First-principles data

Task: estimate the MACE-MPA-0 (machine-learned potential) result for Ge2 Ni1 Pd1 in No. 11 (1:1 superlattice).
Answer: E_f -0.37 eV/atom

Q: What does PBE+D3(BJ) give for a nanosheet of Cl1 Zr1 (parallel bilayer, Cl-on-Zr stacking)?
A: The work function φ is 3.84 eV.

Q: What does PBE+D3(BJ) give for a nanosheet of Sb1 Sc1 Se2 Te1 (parallel bilayer, Te-on-Sb stacking)?
A: The bilayer E_bind per unit area is 0.379 J m⁻².

Task: estimate the DFT (r2SCAN) result for Ga1 Li2 Sb1 in No. 225.
Answer: computed band-gap energy 0.00 eV

Task: estimate the SevenNet-l3i5 (machine-learned potential) result for Nb1 Ru4 Sc2 Ta1 in No. 129 (2:2 superlattice).
Answer: isotropic shear modulus μ (Hill approximation) 50.43 GPa, Hill-averaged Young's modulus 139.4 GPa, Hill-averaged Poisson ratio 0.382, polycrystalline longitudinal sound velocity 5.179 km/s, speed of sound (shear waves, polycrystal) 2.264 km/s and θ_D^el 300.8 K

Task: estimate the PET-OMAD-S (machine-learned potential) result for Ge1 K1 Sb1 in No. 186.
Answer: isotropic shear modulus μ (Hill approximation) 15.53 GPa, Hill-averaged Young's modulus 39.07 GPa, elastic stiffness coefficient c11 48.12 GPa, elastic stiffness coefficient c12 15.55 GPa, elastic stiffness coefficient c13 17.68 GPa and elastic stiffness coefficient c33 44.16 GPa

Task: estimate the r2SCAN+rVV10 result for a sheet of PbBr2 (two layers, parallel, Br over a deeper Br).
Answer: ionization energy 7.21 eV

Task: estimate the SevenNet-0 (machine-learned potential) result for Hf2 La1 O6 Rb1 in No. 38.
Answer: average volume per atom 14.3 A^3/atom

Task: estimate the PBE+D3(BJ) result for SrCaH4 in P4/nmm (2 + 2 superlattice) (remark: doubtful).
Answer: conduction-band effective mass 0.52 m_e

Q: What does revTPSS give for Ag2In5Sn in P4mm?
A: The DOS within ~0.4 eV of E_F is 0.395 states/eV per atom.

Task: estimate the PET-MAD-S 1.6 (machine-learned potential) result for B1 Ga1 P1 Sb1 in No. 156.
Answer: E_f -0.11 eV/atom

Task: estimate the PET-OMat-S (machine-learned potential) result for CoPtCu in Imm2.
Answer: E_f -0.04 eV/atom